Computed values

Crystal	Symmetry	Case	Method	Magnetic moment of Mn at the site nearest the fault plane [μB]	m_Mn away from the fault (bulk-like site) [μB]
gallium antimonide (GaSb)	F4̄3m	manganese on a gallium site at a coherent twin boundary (CTB) on (111), rotation twin, q = -1	r2SCAN meta-GGA	4.42	4.41
Mo	Im3̄m	manganese on a molybdenum site at a coherent twin boundary (CTB) on (112)	r2SCAN meta-GGA	3.35	3.35